Q: What does r2SCAN shifted to the HSE06 gap give for Ba2Zn2As2O (space group C2/m, monoclinic)?
A: The calculated absorption threshold measured from the band-gap energy is 0.46 eV, the energy at which direct absorption first reaches 10 per micrometre is 2.59 eV, the direct absorption coefficient at 589 nm is 2.9 per μm and the theoretical maximum power conversion efficiency of a 0.5 μm thick solar cell from direct absorption is 19.4 %.

Task: estimate the r2SCAN+rVV10 shifted to the HSE06 gap result for Na4Ac3NpS8 (space group R-3m, rhombohedral).
Answer: calculated absorption threshold measured from the band-gap energy 0.13 eV, energy at which direct absorption first reaches 10 per micrometre 3.00 eV, direct absorption coefficient at 589 nm 0.00 per μm and theoretical maximum power conversion efficiency of a 0.5 μm thick solar cell from direct absorption 15.5 %

Task: estimate the r2SCAN+rVV10 shifted to the HSE06 gap result for Rb2KWS4 (space group I-4, tetragonal).
Answer: calculated absorption threshold measured from the band-gap energy 0.91 eV, energy at which direct absorption first reaches 10 per micrometre 1.85 eV, direct absorption coefficient at 589 nm 5.2 per μm and theoretical maximum power conversion efficiency of a 0.5 μm thick solar cell from direct absorption 12.4 %

Q: What does r2SCAN+rVV10 shifted to the HSE06 gap give for Rb2GeSe3 (space group C2/m)?
A: The calculated absorption threshold measured from the band-gap energy is 0.37 eV, the energy at which direct absorption first reaches 10 per micrometre is 3.45 eV, the direct absorption coefficient at 589 nm is 0.00 per μm and the theoretical maximum power conversion efficiency of a 0.5 μm thick solar cell from direct absorption is 5.8 %.

Task: estimate the r2SCAN+U shifted to the HSE06 gap result for Tl2CoGeO6 (space group R3, rhombohedral).
Answer: calculated absorption threshold measured from the band-gap energy 0.96 eV, energy at which direct absorption first reaches 10 per micrometre 2.83 eV, direct absorption coefficient at 589 nm 1.4 per μm and theoretical maximum power conversion efficiency of a 0.5 μm thick solar cell from direct absorption 13.2 %

Task: estimate the r2SCAN+rVV10 shifted to the HSE06 gap result for LiBaTmTe3 (space group Cmcm) (remark: 4f levels left out).
Answer: calculated absorption threshold measured from the band-gap energy 0.66 eV, energy at which direct absorption first reaches 10 per micrometre 3.14 eV, direct absorption coefficient at 589 nm 0.066 per μm and theoretical maximum power conversion efficiency of a 0.5 μm thick solar cell from direct absorption 12.4 %

Task: estimate the r2SCAN+U shifted to the HSE06 gap result for MgFeO3 (space group R-3, rhombohedral).
Answer: calculated absorption threshold measured from the band-gap energy 0.08 eV, energy at which direct absorption first reaches 10 per micrometre 1.89 eV, direct absorption coefficient at 589 nm 34 per μm and theoretical maximum power conversion efficiency of a 0.5 μm thick solar cell from direct absorption 25.2 %

Task: estimate the r2SCAN shifted to the HSE06 gap + SOC result for Tl2PbI4 (space group C2/m, monoclinic).
Answer: calculated absorption threshold measured from the band-gap energy 0.29 eV, energy at which direct absorption first reaches 10 per micrometre 2.56 eV, direct absorption coefficient at 589 nm 1.6 per μm and theoretical maximum power conversion efficiency of a 0.5 μm thick solar cell from direct absorption 22.2 %

Q: What does r2SCAN shifted to the HSE06 gap + SOC give for Sr3PbH2 (space group Cmcm, orthorhombic)?
A: The calculated absorption threshold measured from the band-gap energy is 0.51 eV, the energy at which direct absorption first reaches 10 per micrometre is 1.20 eV, the direct absorption coefficient at 589 nm is 41 per μm and the theoretical maximum power conversion efficiency of a 0.5 μm thick solar cell from direct absorption is 3.6 %.

Q: What does r2SCAN shifted to the HSE06 gap give for Sr2RhIrO8 (space group P-1, triclinic)?
A: The calculated absorption threshold measured from the band-gap energy is 0.16 eV, the energy at which direct absorption first reaches 10 per micrometre is 1.46 eV, the direct absorption coefficient at 589 nm is 10 per μm and the theoretical maximum power conversion efficiency of a 0.5 μm thick solar cell from direct absorption is 27.2 %.

Q: What does r2SCAN+rVV10 shifted to the HSE06 gap give for Tl3POS3 (space group P63, hexagonal)?
A: The calculated absorption threshold measured from the band-gap energy is 0.62 eV, the energy at which direct absorption first reaches 10 per micrometre is 3.56 eV, the direct absorption coefficient at 589 nm is 0.00 per μm and the theoretical maximum power conversion efficiency of a 0.5 μm thick solar cell from direct absorption is 3.2 %.

Task: estimate the r2SCAN shifted to the HSE06 gap result for Nd2HfS5 (space group Pnma, orthorhombic) (remark: 4f levels left out).
Answer: calculated absorption threshold measured from the band-gap energy 0.70 eV, energy at which direct absorption first reaches 10 per micrometre 3.21 eV, direct absorption coefficient at 589 nm 0.13 per μm and theoretical maximum power conversion efficiency of a 0.5 μm thick solar cell from direct absorption 11.0 %